[r2SCAN ΔSCF] cubic Y2O3 (Ia-3), N on O's site next to interstitial H, charge 0, atom: Y with 5 O at 2.26 to 2.30 Å, 1 N at 2.31 Å and 1 H at 2.35 Å, 2.3 Å from the defect (remark: such values missed their lab check, which had only other elements): Y 3d binding energy shift with respect to the corresponding site in the pristine bulk = -0.26 eV, Y 3d core-level binding energy shift relative to the average over Y sites in the perfect crystal = -0.29 eV, initial-state contribution to the Y 3d core-level shift relative to the same site in the perfect crystal = -0.18 eV, final-state relaxation contribution to the Y 3d BE shift from the perfect-lattice value at the same site = -0.08 eV